DFT results

Task: estimate the r2SCAN meta-GGA result for a Ti2Ga3 contact to ZnO(0001).
Answer: interfacial energy per unit area (γ_int) -1.65 J m-2